First-principles data

1. PtYAs [P6_3/mmc]: r2SCAN volume 20.2 Å³/atom
2. PtPr3P2 [Cmcm]: r2SCAN volume 26.1 Å³/atom
3. NdTe2Se [Cmcm]: optB86b-vdW exfoliation energy 26.3 meV/Å²
4. Mg2CuO2F [R-3m]: r2SCAN shear modulus 28.2 GPa, Young's modulus 77.3 GPa